First-principles data

Formula; Space group; Theory; Remark; Result
MnPt2Zn; R-3m, rhombohedral; PBEsol; -; ΔEf -0.4 eV/atom
Sn3Te2Se; R32, rhombohedral; PBEsol; -; bulk modulus 44 GPa
La2AuCu; Pmc21, orthorhombic; BLYP; doubtful: it includes the strain energy of another functional's geometry; ΔEf -0.6 eV/atom
PbBi2S4; R-3m; r2SCAN+rVV10; -; hole effective mass (harmonic mean over directions) 0.658 m_0